Ga2Cu (Fm-3m), (110) surface, 8.1 Å film | MACE-MPA-0 (machine-learned potential) | surface energy 0.7 J/m2
(100) Pt2GeSi surface (Pmma, no. 51), 9.8 Å thick | DFT-PBEsol | surface energy 0.8 J/m2
(10-10) Ta2ZrC3 surface (P-3m1, no. 164), 5.5 Å thick | DFT-PBEsol | surface energy 4.0 J/m2
(100) HgAg2SiTe4 surface (I-42m, no. 121), 6.3 Å thick | DFT-PBEsol | surface energy 0.4 J/m2